When ScRu (Pm-3m) is measured, the density is 7.4 g/cm³ (B2). CsCl-type ScRu was studied in DFT-PBEsol, where its mass density equals 7.64 g/cm³ and its density of states at the Fermi level equals 0.95 per eV per atom.

Nd2Cr9O10 in P-42m was studied in DFT (r2SCAN), where its mass density equals 5.76 g/cm³ and its ΔE vs. competing phases equals 235 meV per atom.

Within DFT (r2SCAN), K6BeMoO3F8 in P3m1, trigonal is found to have a mass density of 2.80 g/cm³ and a cohesive energy per atom of 4.49 eV atom⁻¹.

the thorium cobalt bromide Th2Co15Br2 in P-3, trigonal was studied in DFT (r2SCAN), where its mass density equals 7.99 g/cm³, its ΔE vs. competing phases equals 89 meV per atom, its cohesive energy per atom equals 4.72 eV atom⁻¹ and its density of states at the Fermi level equals 0.50 per eV per atom.

Within DFT (r2SCAN), Heusler Ni2MnSn is found to have a mass density of 8.86 g/cm³, a ΔE vs. competing phases of 10 meV per atom, a cohesive energy per atom of 4.19 eV atom⁻¹ and a density of states at the Fermi level of 0.50 per eV per atom.

ZnTh(BO3)2 in P-421m was studied in DFT (LDA), where its mass density equals 5.77 g/cm³.

Within DFT (r2SCAN), the iron cobalt boride FeCoB in P4/mbm, tetragonal is found to have a mass density of 7.84 g/cm³, a ΔE vs. competing phases of 48 meV per atom, a cohesive energy per atom of 5.40 eV atom⁻¹ and a density of states at the Fermi level of 0.68 per eV per atom.

Within DFT (r2SCAN), the Mn-Co-Be compound MnCo4Be in P4/nmm, tetragonal is found to have a mass density of 7.85 g/cm³, a cohesive energy per atom of 4.39 eV atom⁻¹ and a density of states at the Fermi level of 0.42 per eV per atom.

Within DFT (r2SCAN), Mn2Ni3Ge in P4/mmm is found to have a mass density of 8.12 g/cm³, a cohesive energy per atom of 4.32 eV atom⁻¹ and a density of states at the Fermi level of 0.45 per eV per atom.

Within r2SCAN+U, the silver iron fluoride Ag2FeF6 in P42/m, tetragonal is found to have a mass density of 4.83 g/cm³.

Within DFT (r2SCAN), the rubidium calcium arsenide RbCaAs in P4/nmm, tetragonal is found to have a mass density of 3.17 g/cm³.

Within DFT-PBE, the manganese iridium platinum telluride Mn5Ir2PtTe2 in P4/nmm, tetragonal is found to have a mass density of 9.55 g/cm³, a ΔE vs. competing phases of 1 meV per atom, a cohesive energy per atom of 4.74 eV atom⁻¹ and a density of states at the Fermi level of 0.38 per eV per atom.